Simulation summary

When Ba2SrCdS4 (space group Cmmm) is calculated with r2SCAN meta-GGA, the volume is 29.2 Å³ per atom.

We ran DFT (PBEsol) on Mg4IrCuIn2 (space group P-6m2) and found that its bulk modulus is 76 GPa.

When SnHgS2 (space group P3m1) (+0.5% axial strain in the [11-20] direction) is calculated with HSE06 hybrid DFT (remark: doubtful: two programs disagree under PBEsol), the computed band gap is 0.52 eV.

We ran optB86b-vdW on Zr2TiAu (space group P4/mmm) and found that its density of states within about 0.2 eV of the Fermi level is 0.876 states/eV per atom and its mean Fermi velocity is 2.685 10⁵ m/s.

When BaMgBiF (space group P4/nmm) ((001) in-plane biaxial strain of -1%) is calculated with DFT (PBEsol) (remark: doubtful), the static dielectric constant is 16.8.

When ordered Hf0.25Ti0.25Zr0.5S1.5Se0.5 (space group Cm) is calculated with rVV10, the bulk modulus is 38 GPa.

When Mg3HgS4 (space group P-43m) is calculated with DFT (PBEsol), the mean electron effective mass is 0.20 electron masses.

When Pd5SnGe (space group P4/mmm) is calculated with DFT (PBEsol) (remark: without LO-TO splitting), the highest zone-center phonon frequency is 251 cm⁻¹.